{"compound": "monoclinic BaHg(CO₃)₂", "space_group": "P2₁/c, no. 14", "system": "gap: HSE06, wavelength: 589, thickness: 500", "method": "r2SCAN with independent particles and HSE06's gap, at long wavelengths", "index of refraction n(λ → ∞) at the independent-particle level": 1.68, "long-wavelength birefringence in the independent-particle approximation": 0.242}
{"compound": "tetragonal LuYTaVO₈", "space_group": "I4̄, no. 82", "system": "gap: HSE06, wavelength: 589, thickness: 500", "method": "r2SCAN with independent particles and HSE06's gap, at long wavelengths", "index of refraction n(λ → ∞) at the independent-particle level": 2.11, "long-wavelength birefringence in the independent-particle approximation": 0.085}
{"compound": "monoclinic CsPbBiBr₆", "space_group": "P2₁, no. 4", "system": "gap: HSE06, wavelength: 589, thickness: 500", "method": "r2SCAN+rVV10 with independent particles and HSE06's gap, at long wavelengths", "index of refraction n(λ → ∞) at the independent-particle level": 2.14, "long-wavelength birefringence in the independent-particle approximation": 0.030}
{"compound": "BaSbO3", "space_group": "Fm-3m", "system": "gap: HSE06, wavelength: 589, thickness: 500", "method": "r2SCAN with independent particles and HSE06's gap, at long wavelengths", "index of refraction n(λ → ∞) at the independent-particle level": 2.36, "long-wavelength birefringence in the independent-particle approximation": 0.000}